PBEsol run on rhombohedral PAt3 (space group R-3), -0.75% isotropic strain within the (0001) plane finished: theoretical min. direct gap = 1.301 eV
TM run on cubic NbNi7 (space group Fm-3m) (remark: doubtful) finished: N(E) within ~0.2 eV of EF = 1.058 states/eV per atom, spin polarisation of the electronic states near the Fermi level = -52.62 %, maximum local spin moment = 0.840 μ_B
PBEsol+DMFT run on trigonal Zr2TiSe3Te3 (space group P3m1), at 4.5 GPa finished: largest persistent d-electron local moment in the paramagnet = 0.095 μ_B, maximum equal-time d-shell moment = 1.546 μ_B, quasiparticle mass enhancement = 1.053
PBEsol run on tetragonal CsLi2I3 (space group P-4m2) finished: atomic volume = 36.3 A^3/atom